{"formula": "melt-quenched amorphous Al-Si-O-N (cation ratio Al:Si = 65:35, N/(N+O) = 0.34)", "xc": "a learned potential", "specific mass [g/cm3]": 2.878, "number density [atoms/nm³]": 85.468, "coordination number averaged over all cations": 4.199}
{"formula": "a-Fe–W–P (78 at.% Fe, 5 at.% W and 17 at.% P)", "xc": "r2SCAN meta-GGA", "remark": "a learned potential made the glass", "specific mass [g/cm3]": 8.05}
{"formula": "melt-quenched amorphous Y₀.₂₉Hf₀.₂₈Al₀.₂₅La₀.₁₈Ox", "xc": "r2SCAN+rVV10", "remark": "a learned potential made the glass", "specific mass [g/cm3]": 6.21}
{"formula": "amorphous Si51Y25La18Zr6 oxide", "xc": "r2SCAN+rVV10", "remark": "a learned potential made the glass", "specific mass [g/cm3]": 4.14}
{"formula": "melt-quenched amorphous Ta–N (71 at.% Ta and 29 at.% N)", "xc": "r2SCAN meta-GGA", "remark": "a learned potential made the glass", "gravimetric density [g/cm3]": 14.966, "mean coordination number ⟨r⟩": 10.713, "average nearest-neighbor bond length [Å]": 2.765, "E_form [eV per atom]": -0.526}
{"formula": "melt-quenched amorphous Li₂O/Nb₂O₅-doped TeO₂ (15 mol% Li₂O and 5 mol% Nb₂O₅)", "xc": "r2SCAN+rVV10", "remark": "a learned potential made the glass", "specific mass [g/cm3]": 5.03}
{"formula": "melt-quenched amorphous Al₀.₇₃Ta₀.₂₇Ox", "xc": "r2SCAN+rVV10", "remark": "a learned potential made the glass", "specific mass [g/cm3]": 4.98}
{"formula": "melt-quenched amorphous Ta₀.₆₅Al₀.₃₅Ox", "xc": "r2SCAN+rVV10", "remark": "a learned potential made the glass", "specific mass [g/cm3]": 6.47}
{"formula": "melt-quenched amorphous In₀.₄₆Ga₀.₂₄Zn₀.₂Sn₀.₁Ox", "xc": "r2SCAN+rVV10", "remark": "a learned potential made the glass", "specific mass [g/cm3]": 6.24}
{"formula": "melt-quenched amorphous silicon tellurium oxide (Si/(Si+Te) = 0.3)", "xc": "r2SCAN+rVV10", "remark": "a learned potential made the glass", "specific mass [g/cm3]": 4.76}
{"formula": "amorphous Ga43Sn40Zn17 oxide", "xc": "r2SCAN+rVV10", "remark": "a learned potential made the glass", "gravimetric density [g/cm3]": 5.946, "elastic modulus [GPa]": 118.829, "average number of nearest neighbors per cation": 5.103, "average nearest-neighbor bond length [Å]": 1.991, "E_form [eV per atom]": -1.830}
{"formula": "a-Zr–Zn–Co (55 at.% Zr, 40 at.% Zn and 5 at.% Co)", "xc": "r2SCAN meta-GGA", "remark": "a learned potential made the glass", "gravimetric density [g/cm3]": 6.966, "mean coordination number ⟨r⟩": 12.127, "average nearest-neighbor bond length [Å]": 2.988, "E_form [eV per atom]": -0.131}
{"formula": "melt-quenched amorphous W–Ni–B–P (33 at.% W, 25 at.% Ni, 17 at.% B and 25 at.% P)", "xc": "r2SCAN meta-GGA", "remark": "a learned potential made the glass", "specific mass [g/cm3]": 11.2}
{"formula": "melt-quenched amorphous In₀.₄₁Si₀.₂₄Sn₀.₂₃Mg₀.₁₂Ox", "xc": "r2SCAN+rVV10", "remark": "a learned potential made the glass", "specific mass [g/cm3]": 5.36}
{"formula": "a-Co–Fe–B (64 at.% Co, 26 at.% Fe and 10 at.% B)", "xc": "r2SCAN meta-GGA", "remark": "a learned potential made the glass", "gravimetric density [g/cm3]": 8.279, "mean coordination number ⟨r⟩": 12.41, "average nearest-neighbor bond length [Å]": 2.480, "E_form [eV per atom]": 0.048}
{"formula": "melt-quenched amorphous Hf₀.₆₂Nb₀.₃₈Ox", "xc": "r2SCAN+rVV10", "remark": "a learned potential made the glass", "specific mass [g/cm3]": 7.28}